Simulation summary

Q: What does PBEsol give for tetragonal Ge2WZr2 in P4/mbm?
A: The average volume per atom is 17.4 Å^3/atom.